We ran r2SCAN meta-GGA on a neutral tin-site vacancy (next to 4 Au and 2 Cu) in Au2Cu3InSn6 (Cm, no. 8) (calculated in a cell of 36 atoms) and found that its N(E) within ~0.4 eV of EF is 0.347 states/eV per atom.